DFT results

| Crystal | Symmetry | System | measured | Theory | Theoretical lowest direct band-gap energy E_dir [eV] |
|---|---|---|---|---|---|
| paraguanajuatite (Bi2Se3) | - | - | band gap = 0.27 eV (tetradymite, 298 K) | HSE06+D4 | 0.584 |
| Li4TiCO6 | C2 | biaxial ε∥ = -2%, (001) plane | - | DFT (LDA) | 4.301 |
| cubic perovskite RbCaBr3 | - | - | - | r2SCANh | 5.790 |
| Pb3SrNb2O9 | P-3m1 | - | - | PBE0@PBE | 4.867 |